First-principles data

the reaction CH3C(CH2)(CH3)NH2* → CH3C(CH)(CH3)NH2* + H* on Rh(111)
functional: optB88-vdW//rev-vdW-DF2
remark: not checked against measurements
ΔEr (each adsorbed species calculated separately): -0.15 eV

amorphous Ga-Zn oxide (Ga:Zn = 1:1), O atom (bonded to 2 Ga and 1 Zn; 2.69 Å from the defect) at an O vacancy holding one H (charge -1; as H on metal; the missing O was bonded to 2 Ga and 2 Zn; nearest metals Ga at 1.5 Å, Ga at 1.6 Å, Zn at 1.9 Å, Zn at 2.4 Å and Zn at 2.9 Å)
functional: HSE06 on r2SCAN geometries
remark: such values missed their lab check; a learned potential made the glass; metals trap two of the electrons, and in HSE06 such forms are almost never as stable as charge +1
NQCC C_Q for ¹⁷O: 5.08 MHz

YRhSn [No. 189], relaxed using the r2SCAN functional
functional: HSE06 + Boltzmann transport with a constant relaxation time
remark: the same calculation in r2SCAN missed its lab check on Hall coefficients for a constant mean free path; a component's sign depends on the scattering that is assumed; so anisotropic that a polycrystal's value can lie far from the mean
normal Hall coefficient at 295 K (low field along a, negative for n-type conduction): 2.58 ×10⁻¹⁰ m³/C
ordinary Hall resistivity per unit field ρH/B at 295 K for weak B along c (negative for electron-like conduction): 10.7 ×10⁻¹⁰ m³/C
ordinary Hall effect (OHE) coefficient averaged over orientations at 295 K (weak field, negative for electrons): 5.28 ×10⁻¹⁰ m³/C

gaseous tris(ethylcyclopentadienyl)yttrium (Y(EtCp)3), C atom (bonded to 3 H and C; one of 3 alike), molecule in vacuo
functional: r2SCAN ΔSCF on r2SCAN+rVV10 geometries
remark: its lab check passed, but lacked some of these elements
C 1s CEBE (vs. vacuum, calibrated to one measured line): 290.39 eV
C 1s BE shift from C with 4 bonded H neighbors in CH4 vapor: -0.45 eV
C 1s BE shift, initial-state part (reference: C bonded to 4 H in gas-phase CH4): 0.56 eV
final-state effect on the C 1s core-electron binding energy shift from C bonded to 4 H in gaseous CH4: -1.01 eV